Computed values

* F<sub>5</sub>MgSb (#14): r2SCAN formation energy -3.02 eV per atom
* BeCd<sub>3</sub>Te<sub>4</sub> (#215): Boltzmann equation in r2SCAN+rVV10 ratio of the best direction's lattice thermal conductivity to the worst's at 300 K by the Boltzmann equation in r2SCAN 1.00, lattice thermal conductivity in its worst direction at 300 K by the Boltzmann equation in r2SCAN 4.49 W/(m K), mean width of the phonons, as a share of their frequency, in r2SCAN with dispersion forces at 300 K 1.2 %, mean lattice thermal conductivity at 300 K by the Boltzmann equation in r2SCAN 4.49 W/(m K)
* B<sub>12</sub>KSm (#225), wavelength: 633, thickness: 10: PBEsol, for the best-conducting or the mean polarisation energy of the lowest plasmon for the best-conducting or the mean polarisation 0.68 eV, photon energy at which transitions between bands give an ε2 of 1 for the best-conducting or the mean polarisation 1.68 eV
* CsCuO (Cmcm): TASK calculated excess of the least direct gap over the band gap in TASK 0.00 eV
* Al<sub>6</sub>Fe<sub>5</sub>Mn (#12), j: 1.1, double counting: fixed, bands: r2scan, kelvin: 600: r2SCAN+DMFT at 600 K with J = 1.1 eV and a fixed double counting resistivity's change with a tenth of the assumed scattering rate 43 %, paramagnet's power factor at 600 K by DMFT 0.5 μW/(cm K²), paramagnet's electronic thermal conductivity at 600 K by DMFT 17.3 W/(m K)
* As<sub>3</sub>Be<sub>2</sub>PSn<sub>2</sub> (#5): r2SCAN lattice thermal conductivity in its best direction at 300 K by the Boltzmann equation in r2SCAN 26.41 W/(m K)
* AgBTe2 (I-42d): Boltzmann equation in the hybrid HSE06 share of the lattice thermal conductivity that is tunnelling between modes at 300 K by the Boltzmann equation in HSE06 8.21 %, ratio of the best direction's lattice thermal conductivity to the worst's at 300 K by the Boltzmann equation in HSE06 1.26, lattice thermal conductivity in its worst direction at 300 K by the Boltzmann equation in HSE06 1.36 W/(m K), mean width of the phonons, as a share of their frequency, at 300 K by the Boltzmann equation in HSE06 2.80 %, mean lattice thermal conductivity in HSE06 at 300 K 1.59 W/(m K)
* O<sub>11</sub>SrTi<sub>5</sub> (#14): r2SCANh calculated band gap 4.03 eV
* HgN<sub>2</sub>Ti<sub>3</sub> (#194): r2SCAN share of the positive part of the expansion at 300 K that modes with a negative Grüneisen parameter cancel, by r2SCAN 0.00 %, mean linear thermal expansion at 300 K in the full quasi-harmonic approximation by r2SCAN 8.3 10⁻⁶/K
* FeLi<sub>4</sub>O<sub>7</sub>Si<sub>2</sub> (#9): r2SCAN+U largest longitudinal piezoelectric strain coefficient 13.7 pC/N, largest longitudinal piezoelectric stress coefficient 1.19 C/m², largest transverse coefficient e31,f of a clamped film 1.07 C/m², hydrostatic piezoelectric coefficient 1.8 pC/N, largest piezoelectric shear coefficient 19.6 pC/N
* HgTh<sub>2</sub> (#140), (111) slab: r2SCAN+rVV10 surface energy 1.35 J/m²
* BiRuTe (#14): AMSET without the carriers' screening of phonons (r2SCAN's bands fitted to HSE06's, with spin-orbit coupling) share of polar phonons in the pure crystal's scattering of electrons at 600 K 93 %, ratio of the best axis's peak power factor with electrons at 600 K by AMSET to the worst axis's at that doping 1.9, peak power factor with electrons at 600 K by AMSET along the best axis 60.7 μW/(cm K²), conductivity with 10¹⁹ electrons per cm³ at 600 K by AMSET 75 S/cm, mobility with 10¹⁹ electrons per cm³ at 600 K by AMSET 47 cm²/(V s)
* In2TeSe2 (I41md): strained cells' stresses (r2SCAN+rVV10) longitudinal modulus, as AMSET was given it 33 GPa
* triclinic NiO<sub>6</sub>V<sub>2</sub>: r2SCAN+U free path beyond which half of the heat is carried at 300 K by the Boltzmann equation in r2SCAN+U 33.9 nm, share of the heat-carrying phonons' scattering that is by four-phonon collisions at 300 K by the Boltzmann equation in r2SCAN+U 5.0 %
* BaCuFO<sub>4</sub>P (#19): r2SCAN+U (remark: without scattering by spins) lattice thermal conductivity along a at 300 K by the Boltzmann equation in r2SCAN+U 1.51 W/(m K), lattice thermal conductivity along b at 300 K by the Boltzmann equation in r2SCAN+U 2.00 W/(m K), lattice thermal conductivity along c at 300 K by the Boltzmann equation in r2SCAN+U 1.90 W/(m K), lattice thermal conductivity in its best direction at 300 K by the Boltzmann equation in r2SCAN+U 2.00 W/(m K), mean lattice thermal conductivity with one isotope of each element at 300 K by the Boltzmann equation in r2SCAN+U 1.81 W/(m K)
* MgNi<sub>2</sub>Tb<sub>2</sub> (#127), (110) slab, spin-paired calculation: r2SCAN+rVV10 work function 3.36 eV